PtHfS4 (space group No. 10) was studied in GW (G0W0 from PBE), where its computed smallest direct gap equals 1.547 eV.